Simulation summary

When a Ga atom (bonded to 4 O; 3.54 Å from the defect) at an O vacancy holding one H (charge -1; as H on metal; the missing O was bonded to 2 In and 1 Zn; nearest metals In at 1.5 Å, In at 1.8 Å, Zn at 2.1 Å, Ga at 3.3 Å and Zn at 3.5 Å) in low-density a-InGaZnO4 (ρ = 5.24 g/cm³) is calculated with HSE06 on r²SCAN geometries (remark: such values missed their lab check; a learned potential made the glass; it may ionize in a larger cell; metals trap two of the electrons, and in HSE06 such forms are almost never as stable as charge +1), the ⁷¹Ga C_Q is -22.3 MHz.
When a Ga atom (bonded to 4 O; 3.85 Å from the defect) at an O vacancy holding one H (charge -1; as H on metal; the missing O was bonded to 2 Ga and 1 Zn; nearest metals Ga at 1.6 Å, Zn at 1.8 Å, Ga at 3.1 Å, Zn at 3.4 Å and Ga at 3.5 Å) in amorphous oxide of Ga and Zn in the atomic ratio 2:1 is calculated with r2SCAN (remark: such values missed their lab check; a learned potential made the glass; metals trap two of the electrons), the ⁷¹Ga C_Q is -17.2 MHz and the quadrupolar asymmetry parameter η_Q is 0.15.
We ran r2SCAN on a Ga atom (bonded to 5 O; 3.88 Å from the defect) at an O vacancy holding one H (charge -1; as H on metal; the missing O was bonded to 1 In and 2 Ga; nearest metals In at 1.5 Å, Ga at 2.1 Å, Ga at 2.1 Å, In at 3.2 Å and Ga at 3.4 Å) in amorphous oxide of In and Ga in the atomic ratio 2:1 (remark: such values missed their lab check; a learned potential made the glass; the structure isn't a minimum in HSE06; it may ionize in a larger cell; metals trap two of the electrons, and in HSE06 such forms are almost never as stable as charge +1) and found that its ⁷¹Ga C_Q is 14.7 MHz and its quadrupolar asymmetry parameter η_Q is 0.73.
We ran r²SCAN with semicore states on a Ga atom (bonded to 5 O at 1.84 to 2.05 Å) in amorphous oxide of In and Ga in the atomic ratio 1:5 (quenched sample no. 3, free of defects) (remark: such values missed their lab check; a learned potential made the glass) and found that its ⁷¹Ga C_Q is -21.4 MHz.
When a Ga atom (bonded to 4 O at 1.83 to 1.88 Å) in non-crystalline Ga2O3 (quenched sample no. 8, free of defects) is calculated with r²SCAN with semicore states (remark: such values missed their lab check; a learned potential made the glass), the ⁷¹Ga C_Q is -14.0 MHz.
We ran HSE06 on r²SCAN geometries on a Ga atom (with a share of the trapped electrons; neighbours O at 1.87, 1.87 and 1.94 Å; nearest metal Ga at 2.39 Å; 1.63 Å from the defect) at an O vacancy with one H 2.2 Å away (charge -1; as H on metal; the missing O was bonded to 2 Ga and 1 Zn; the metals nearest to the vacant site are Ga at 1.6 Å, Ga at 1.7 Å, Zn at 2.4 Å, Ga at 3.0 Å and Ga at 3.1 Å) in amorphous oxide of Ga and Zn in the atomic ratio 5:1 (remark: such values missed their lab check; a learned potential made the glass; metals trap two of the electrons) and found that its ⁷¹Ga C_Q is -22.2 MHz and its quadrupolar asymmetry parameter η_Q is 0.83.
We ran r2SCAN on a Ga atom (bonded to 4 O; 3.00 Å from the defect) (the lower in coupling of 2 such) at interstitial H (charge -1; as a hydroxyl; nearest metals Zn at 2.2 Å, Zn at 2.4 Å, Ga at 2.5 Å, Ga at 3.0 Å and Ga at 3.0 Å) in amorphous Ga-Zn oxide (Ga:Zn = 1:1) (remark: such values missed their lab check; a learned potential made the glass; metals trap two of the electrons; includes a lasting rearrangement of the glass) and found that its ⁷¹Ga C_Q is 14.1 MHz and its quadrupolar asymmetry parameter η_Q is 0.47.
We ran LAK on r²SCAN geometries on a Ga atom (bonded to 4 O at 1.81 to 1.87 Å) in amorphous oxide of In and Ga in the atomic ratio 1:2 (quenched sample no. 6, free of defects) (remark: such values missed their lab check; a learned potential made the glass) and found that its ⁷¹Ga C_Q is 16.9 MHz.
We ran r2SCAN on a Ga atom (bonded to 4 O; 3.28 Å from the defect) at an O vacancy holding one H (charge +1; as H on metal; the missing O was bonded to 2 Ga and 1 Zn; nearest metals Ga at 1.7 Å, Zn at 2.2 Å, Ga at 2.2 Å, Zn at 2.8 Å and Ga at 3.2 Å) in amorphous InGaZnO_x (In/Ga/Zn molar ratio 2/3/1) (remark: such values missed their lab check; a learned potential made the glass; includes a lasting rearrangement of the glass) and found that its ⁷¹Ga C_Q is 19.9 MHz and its quadrupolar asymmetry parameter η_Q is 0.79.
When a Ga atom (bonded to 4 O; 3.96 Å from the defect) at interstitial H (charge +1; as a hydroxyl; nearest metals Zn at 2.2 Å, Zn at 2.4 Å, In at 2.6 Å, Zn at 2.6 Å and Ga at 2.9 Å) in amorphous InGaZnO_x (In/Ga/Zn molar ratio 1/3/2) is calculated with LAK on r²SCAN geometries (remark: such values missed their lab check; a learned potential made the glass), the ⁷¹Ga C_Q is -15.4 MHz.
We ran HSE06 on r²SCAN geometries on a Ga atom (with a share of the trapped electrons; neighbours O at 1.90, 1.92 and 1.92 Å; nearest metal Ga at 3.08 Å; 1.56 Å from the defect) at an O vacancy with one H 2.6 Å away (charge -1; as H on metal; the missing O was bonded to 2 In and 1 Ga; the metals nearest to the vacant site are Ga at 1.6 Å, In at 1.9 Å, In at 2.0 Å, Ga at 3.6 Å and In at 3.7 Å) in amorphous oxide of In and Ga in the atomic ratio 1:1 (remark: such values missed their lab check; a learned potential made the glass; metals trap two of the electrons, and in HSE06 such forms are almost never as stable as charge +1) and found that its ⁷¹Ga C_Q is -13.4 MHz and its quadrupolar asymmetry parameter η_Q is 0.75.
We ran HSE06 on r²SCAN geometries on a Ga atom (neighbours O at 1.83, 1.89 and 1.94 Å; H at 1.52 Å; nearest metal Ga at 3.11 Å; 1.52 Å from the defect) at an O vacancy holding one H (charge -1; as H on metal; the missing O was bonded to 1 In and 2 Ga; nearest metals In at 1.7 Å, Ga at 1.9 Å, Ga at 1.9 Å, Ga at 3.2 Å and Ga at 3.6 Å) in amorphous InGaZnO_x (In/Ga/Zn molar ratio 1/4/1) (remark: such values missed their lab check; a learned potential made the glass; metals trap two of the electrons, and in HSE06 such forms are almost never as stable as charge +1) and found that its ⁷¹Ga C_Q is -26.8 MHz and its quadrupolar asymmetry parameter η_Q is 0.45.